Calculated properties

one added water molecule (whole or as two hydroxyls) in amorphous In-Zn oxide (In:Zn = 5:1), charge 0, as two hydroxyls, with O bonded to Zn at 2.00 Å, In at 2.27 Å, In at 2.28 Å, and O bonded to Zn at 2.10 Å, In at 2.20 Å, In at 2.22 Å
functional: r²SCAN
remark: a learned potential made the glass
highest local vibrational mode frequency of the defect (harmonic, frozen host): 3463 cm^-1
average net Bader charge on that O: -1.29 e

N_O defect in amorphous InGaZnO4 with a low mass density of 5.53 g cm⁻³, charge -1, as a nitride ion, with N bonded to Ga at 1.88 Å, Zn at 2.02 Å, In at 2.13 Å, In at 2.40 Å
functional: r²SCAN
remark: a learned potential made the glass
highest local vibrational mode frequency of the defect (harmonic, frozen host): 675 cm^-1
Bader charge on that N atom: -1.51 e

F on O's site in amorphous In-Ga-Zn oxide (In:Ga:Zn = 1:3:6), charge -1, as a fluoride ion, with two electrons trapped near it, with F bonded to Ga at 1.95 Å, Zn at 1.98 Å
functional: r²SCAN
remark: a learned potential made the glass; in a larger cell the conduction band may take its electrons
highest local vibrational mode frequency of the defect (harmonic, frozen host): 440 cm^-1
Bader charge on that F atom: -0.80 e

fluorine-on-oxygen substitutional defect in amorphous indium-gallium-zinc oxide (In:Ga:Zn molar ratio of 2:1:2), charge -1, as a fluoride ion, with two electrons trapped near it, with F bonded to Zn at 2.11 Å, In at 2.13 Å, In at 2.31 Å
functional: r²SCAN
remark: a learned potential made the glass; in a larger cell the conduction band may take its electrons
highest local vibrational mode frequency of the defect (harmonic, frozen host): 388 cm^-1
Bader charge on that F atom: -0.80 e